Computed values

rhombohedral N₆Sc₈Zr (R3̄) by DFT (r2SCAN) -> DOS at the Fermi level 0.33 per eV per atom